Crystal & Space group & Method & Remark & Bulk over shear modulus & Longitudinal sound speed [km/s] & Transverse sound speed [km/s] & Mean sound speed [km/s] & Debye temperature [K] & Minimum lattice thermal conductivity [W/(m K)] \\
\hline
Ca-Mg-In compound Ca$_{3}$Mg$_{2}$In$_{9}$ & Immm & DFT-r2SCAN & metallic, and in good metals electrons carry most of the heat & 2.45 & 3.53 & 1.81 & 2.03 & 204 & 0.45 \\
Ta-Nb-Mo compound TaNbMo & I4mm & DFT-r2SCAN & metallic, and in good metals electrons carry most of the heat & 3.86 & 4.89 & 2.15 & 2.42 & 280 & 0.77 \\
Y3In3HfTe8 & R-3m & r²SCAN+rVV10 & metallic, and in good metals electrons carry most of the heat & 1.27 & 3.11 & 1.93 & 2.12 & 195 & 0.37 \\
KAsO3 & P-1 & DFT-r2SCAN & - & 2.23 & 3.47 & 1.84 & 2.06 & 235 & 0.59 \\
zinc nickel fluoride (ZnNiF$_{6}$) & R$\bar{3}$ & r²SCAN+U & - & 1.31 & 4.65 & 2.86 & 3.16 & 422 & 1.2 \\
gold phosphide (Au$_{3}$P$_{11}$) & Cm & DFT-r2SCAN & - & 1.61 & 4.75 & 2.77 & 3.07 & 338 & 0.78 \\
Y-Zn-Al compound Y$_{3}$Zn$_{4}$Al$_{7}$ & C2/m & DFT-r2SCAN & metallic, and in good metals electrons carry most of the heat & 1.45 & 5.96 & 3.57 & 3.95 & 446 & 1.0 \\
Zr-V-Ru compound ZrVRu & Imma & DFT-r2SCAN & metallic, and in good metals electrons carry most of the heat & 3.13 & 5.81 & 2.75 & 3.10 & 363 & 0.98 \\
CuMnSbS4 & Imma & DFT-r2SCAN & metallic, and in good metals electrons carry most of the heat & 2.64 & 5.08 & 2.55 & 2.86 & 315 & 0.78 \\
Sr-Mg-Zn compound Sr$_{2}$Mg$_{16}$Zn & R3m & DFT-r2SCAN & metallic, and in good metals electrons carry most of the heat & 1.48 & 5.49 & 3.27 & 3.62 & 368 & 0.78 \\
Na2NpGeO6 & P42/m & DFT-r2SCAN & - & 4.70 & 3.98 & 1.62 & 1.84 & 228 & 0.70 \\
Ca-Ir compound Ca$_{3}$Ir & Pnma & DFT-r2SCAN & metallic, and in good metals electrons carry most of the heat & 1.80 & 3.76 & 2.12 & 2.36 & 229 & 0.47 \\
Ag-Ga compound Ag$_{2}$Ga & P$\bar{6}$2m & DFT-r2SCAN & metallic, and in good metals electrons carry most of the heat & 3.51 & 3.78 & 1.72 & 1.93 & 225 & 0.61 \\
Ti5Mn7 & P-3m1 & DFT-r2SCAN & metallic, and in good metals electrons carry most of the heat & 0.91 & 5.06 & 3.38 & 3.70 & 453 & 1.1 \\
scandium ruthenium silicide (Sc$_{2}$Ru$_{3}$Si$_{4}$) & C2/c & DFT-r2SCAN & metallic, and in good metals electrons carry most of the heat & 1.78 & 7.09 & 4.02 & 4.46 & 543 & 1.4 \\
Ca-Au-Zn compound Ca$_{5}$Au$_{4}$Zn & P4/mmm & DFT-r2SCAN & metallic, and in good metals electrons carry most of the heat & 2.50 & 3.26 & 1.66 & 1.86 & 193 & 0.45 \\